Calculated properties

crystal, symmetry, method, interband ε2 (0.5 eV), interband ε2 (0.75 eV), interband ε2 (1 eV), interband ε2 (1.25 eV), interband ε2 (1.5 eV), interband ε2 (2 eV)
Ti2InC, R-3m, r2SCAN meta-GGA, 27, 34, 30, 20, 20, 21